Computed values

Ta$_3$Nb$_5$N$_8$ (P3m1)
functional: MACE-MPA-0 (machine-learned potential)
heat of formation: -1.09 eV atom⁻¹

Sn2PbSeTe2 (P21/m)
functional: PET-OMat-S (machine-learned potential)
heat of formation: -0.38 eV atom⁻¹

Zr3TiN4 (R-3m)
functional: DFT (LDA)
volume per atom: 11.0 Å^3/atom

cubic perovskite lead metastannate, +1% uniaxial strain parallel to [001]
functional: DFT-PBEsol
strain energy per atom: 0.905 meV atom⁻¹
σ (uniaxial, tension positive): 2.333 GPa

In4Al2P5As (Pm)
functional: RPBE
m$_e$*: 0.10 m0

Sb2TaOsO8 (I-4)
functional: DFT-PBE
heat of formation: -1.40 eV atom⁻¹

Sc2LuAlO6 (R3)
functional: PW91
m$_e$*: 1.94 m0

ZrHf$_2$O$_6$ (C222)
functional: DFT-PBEsol
volume per atom: 24.6 Å^3/atom

TiRuO$_4$ (P-42$_1$m), ε$_{biax}$ = -0.5% in the (100) plane
functional: DFT-r2SCAN
volume per atom: 10.4 Å^3/atom

TiWMo2Se6Te2 (Cm), -0.5% biaxial strain in the (100) plane
functional: PBE+D3(BJ)
mean density of states in a window of roughly ±0.4 eV centred on E$_F$: 0.375 states/eV per atom
strain energy per atom: 0.648 meV atom⁻¹
⟨σ$_∥$⟩ (tension positive): -0.855 GPa

cristobalite-like boron phosphate, ε$_{biax}$ = +0.8% in the (001) plane
functional: DFT-PBEsol
remark: doubtful
hole effective mass (harmonic mean over directions): 3.687 m0

potassium azide (P4/mmm), fixed RbN$_3$ cell
functional: DFT (LDA)
theoretical direct gap E$_g$,dir: 3.369 eV